{"compound": "OSn", "space_group": "P4/nmm, no. 129", "system": "cleavage on the (001) plane, litharge-type, fracture between atomic planes spaced 2.48 Å, with Sn as the top layer of both halves", "method": "optB88-vdW on rescaled r²SCAN+rVV10 geometries", "remark": "not checked against measurements", "work of cleavage into two relaxed (1×1) surfaces [J m⁻²]": 0.442, "ideal work of separation W_sep to create two unrelaxed surfaces [J m⁻²]": 0.428, "peak traction for rigid separation, estimated at the r2SCAN+rVV10 peak opening [GPa]": 1.62}
{"compound": "NbP", "space_group": "I41md, no. 109", "system": "cleavage on the (001) plane, NbAs-type, cleaved between atomic layers 1.91 Å apart to give Nb- and P-terminated surfaces", "method": "r²SCAN+rVV10 on r²SCAN geometries", "remark": "not checked against measurements; r2SCAN probably overstates the clean faces' magnetism; the clean faces are a reconstruction, which may need heat to form", "work of cleavage into two relaxed (1×1) surfaces [J m⁻²]": 3.82}
{"compound": "Al3V", "space_group": "I4/mmm, no. 139", "system": "cleavage on the (100) plane, D0₂₂-type, symmetric mixed V/Al termination, interplanar spacing at the cut 1.87 Å", "method": "r²SCAN+rVV10 on r²SCAN geometries", "remark": "not checked against measurements; r2SCAN probably overstates the clean faces' magnetism", "work of cleavage into two relaxed (1×1) surfaces [J m⁻²]": 4.41, "ideal work of separation W_sep to create two unrelaxed surfaces [J m⁻²]": 4.48, "maximum traction under rigid separation (estimated at the r2SCAN peak-traction opening) [GPa]": 29.6}
{"compound": "PdSi", "space_group": "Pnma, no. 62", "system": "cleavage on the (100) plane, MnP-type structure, axes b < a < c, a corrugated cut whose sides interlock by 0.03 Å, with Pd outermost on both sides, reconstructed in a cell of 6.13 × 6.91 Å", "method": "PBEsol on rescaled r²SCAN geometries", "remark": "not checked against measurements", "relaxed W_sep (two-surface total, lowest-energy r2SCAN geometry found) [J m⁻²]": 3.39}